DFT results

Co₃MgP₄Ru₃ [P6̄m2] / r2SCAN with spin–orbit coupling / orbital contribution to the Co magnetic moment with spins oriented along the c axis 0.031 Bohr magnetons / Co orbital moment for magnetization along the a axis 0.017 Bohr magnetons
magnesium dimolybdate [P2₁/c], holes / r2SCAN with spin–orbit coupling (remark: The holes are so heavy that they may hop rather than move in bands, which the calculation assumes) / peak thermoelectric power factor per relaxation time at 300 K 5.1 ×10¹⁰ W/(m K² s)
AlAuCa₄ [P2₁/m], 197Au Mössbauer parameters / r²SCAN / ΔEQ(Au) 1.13 mm/s / Vzz at the Au nucleus 10.6 ×10²¹ V/m² / ηQ(Au) 0.06
Cu(O2)F2 [C2/m] / r2SCAN+rVV10 / ηQ(F) 0.55
GdBiOSe2 [P4/nmm] / r2SCAN+rVV10 shifted to the HSE06 gap / linear absorption coefficient (direct transitions, 589 nm) 67 per μm
ScPt4ZnGa2 [P4/mmm] / r²SCAN / Vzz at the Pt nucleus -14.2 ×10²¹ V/m² / ηQ(Pt) 0.60
Bi₂Te₃(0001) [R3̄m]/Ba₄Ta₂O₉(0001) [P6₃/m] interface / r2SCAN+rVV10 with HSE06 band edges / barrier height for holes going from Bi₂Te₃ to Ba₄Ta₂O₉ 0.27 eV / barrier height for electrons going from Ba₄Ta₂O₉ to Bi₂Te₃ -5.25 eV
VPO₄·H₂O [C2/c] / r2SCAN with spin–orbit coupling / magnetocrystalline anisotropy energy per unit volume 0.062 MJ/m³ / MAE 0.034 meV per magnetic atom